[rev-vdW-DF2] AlGaTeS (P3m1, #156), under biaxial strain of -1.6% in the (0001) plane: strain energy per atom = 4.293 meV atom⁻¹, mean in-plane stress σ∥ (positive = tensile) = -1.664 GPa
[r²SCAN] Li4HF3 (Pm-3m, #221), applied [110]–[001] shear of +1.5%: strain energy per atom = 0.352 meV atom⁻¹, shear stress component = 0.941 GPa
[PET-OMAD-S+D3(BJ) (machine-learned potential)] pyrochlore Ti2Lu2O7 (Fd-3m, #227), +0.5% uniaxial strain parallel to [001]: strain energy per atom = 0.288 meV atom⁻¹, σ_uniaxial (tensile > 0) = 1.632 GPa
[LAK] GeSi10C (P3m1), -3% biaxial strain in the (0001) plane, other dimensions held: strain energy per atom = 28.06 meV atom⁻¹, mean in-plane stress σ∥ (positive = tensile) = -8.332 GPa
[r²SCAN] In5NP4 (R3m, #160), under uniaxial strain of +3% in the [0001] direction, other dimensions fixed: strain energy per atom = 9.257 meV atom⁻¹, σ_uniaxial (tensile > 0) = 4.101 GPa
[r²SCAN] Li6S2Se (I4/mmm), +1.5% biaxial strain in the (001) plane, other dimensions held: strain energy per atom = 2.217 meV atom⁻¹, mean in-plane stress σ∥ (positive = tensile) = 1.420 GPa
[LDA] KTlPb2Cl6 (R3), +2% biaxial strain in the (10-10) plane: strain energy per atom = 0.856 meV atom⁻¹, mean in-plane stress σ∥ (positive = tensile) = 0.250 GPa
[rigid-ion Morse (force field)] SrCu2O2 (I41/amd), +2% uniaxial strain along [001] (remark: doubtful: it relaxed to a cell whose proportions differ from the given one's by over 8%): strain energy per atom = 2.620 meV atom⁻¹, σ_uniaxial (tensile > 0) = 2.998 GPa
[r²SCAN] KGaSe2 (C2/c), +1.6% biaxial strain in the (001) plane: strain energy per atom = 1.211 meV atom⁻¹, mean in-plane stress σ∥ (positive = tensile) = 0.382 GPa
[PET-MAD-S 1.6 (machine-learned potential)] MgGeN2 (P3m1, #156), under uniaxial strain of -3% in the [0001] direction, other dimensions fixed: strain energy per atom = 10.84 meV atom⁻¹, σ_uniaxial (tensile > 0) = -9.694 GPa
[SevenNet-0 (machine-learned potential)] InMgBr2Cl (P4/mmm, #123), +3% uniaxial strain parallel to [110]: strain energy per atom = 2.188 meV atom⁻¹, σ_uniaxial (tensile > 0) = 0.820 GPa
[MACE-MPA-0 (machine-learned potential)] Ba2GeO4 (I4/mmm), -1% uniaxial strain along [001]: strain energy per atom = 0.636 meV atom⁻¹, σ_uniaxial (tensile > 0) = -1.340 GPa
[r²SCAN] ordered In0.25Al0.75N (Pm, #6), (010) plane strained biaxially by +2%, remaining dimensions unchanged: strain energy per atom = 12.59 meV atom⁻¹, mean in-plane stress σ∥ (positive = tensile) = 8.606 GPa
[r²SCAN] BiTaLi2O6 (R3, #146), under biaxial strain of +0.5% in the (0001) plane: strain energy per atom = 0.383 meV atom⁻¹, mean in-plane stress σ∥ (positive = tensile) = 1.112 GPa
[HSE06] Zn3Hg2S2Te3 (R3m, #160), applied [1-100]–[11-20] shear of +4.5%: strain energy per atom = 4.167 meV atom⁻¹, shear stress component = 1.042 GPa
[r²SCAN] ZnTe (P6_422, #181), -2.4% uniaxial strain parallel to [1-100]: strain energy per atom = 3.658 meV atom⁻¹, σ_uniaxial (tensile > 0) = -1.861 GPa
[SevenNet-0+D3(BJ) (machine-learned potential)] Ga2MgSe3Te (P1, #1), +1.5% uniaxial strain parallel to [010]: strain energy per atom = 0.504 meV atom⁻¹, σ_uniaxial (tensile > 0) = 0.420 GPa
[r²SCAN+rVV10] spinel CdIn2O4 (Fd-3m), -1.2% biaxial strain in the (111) plane: strain energy per atom = 3.071 meV atom⁻¹, mean in-plane stress σ∥ (positive = tensile) = -3.002 GPa
[MS2] Al3As2Sb (P3m1, #156), (0001) plane strained biaxially by +2%, remaining dimensions unchanged: strain energy per atom = 9.888 meV atom⁻¹, mean in-plane stress σ∥ (positive = tensile) = 3.081 GPa
[BLYP] Ag2CdGeSe2Te2 (C2), +0.5% uniaxial strain along [010]: strain energy per atom = 0.047 meV atom⁻¹, σ_uniaxial (tensile > 0) = 0.105 GPa
[WC] antifluorite Mg2Si, (110) plane strained biaxially by +3%, remaining dimensions unchanged: strain energy per atom = 15.43 meV atom⁻¹, mean in-plane stress σ∥ (positive = tensile) = 3.699 GPa
[GFN1-xTB (tight binding)] Al2Ga2P3Sb (R3m, #160), applied [0001]–[1-100] shear of +2.25%: strain energy per atom = 0.992 meV atom⁻¹, shear stress component = 0.623 GPa
[LDA] InSiTe3 (P-31m), +2.4% biaxial strain in the (0001) plane, other dimensions held: strain energy per atom = 10.72 meV atom⁻¹, mean in-plane stress σ∥ (positive = tensile) = 2.330 GPa
[GGA-PBEsol] Al3In3Sb2As4 (P3m1, #156), (11-20) plane strained biaxially by -3%, remaining dimensions unchanged: strain energy per atom = 22.56 meV atom⁻¹, mean in-plane stress σ∥ (positive = tensile) = -4.647 GPa